Calculated properties

1. cubic TiW(110) [bcc (110)]/cubic BP(110): r2SCAN+rVV10 (remark: this method failed a lab check: work of separation) ideal work of separation (W_sep) 4.55 J m⁻²
2. cubic NaCl(100)/monoclinic HfSe₃(001): r2SCAN+rVV10 ideal work of separation (W_sep) 0.218 J m⁻², d_min (film–substrate) 3.37 Å, interfacial dipole shift 0.0519 eV
3. body-centered tetragonal In(110) contact to orthorhombic Bi₂S₃(100): r2SCAN+rVV10 with HSE06 band edges (remark: this method failed a lab check: a barrier's change between two metals on one substrate) n-type SBH -0.270 eV, p-type SBH 1.90 eV
4. fluorite CaF₂(111)/hexagonal WSe₂(0001): r2SCAN+rVV10 ideal work of separation (W_sep) 0.250 J m⁻², d_min (film–substrate) 3.07 Å, interfacial dipole shift 0.183 eV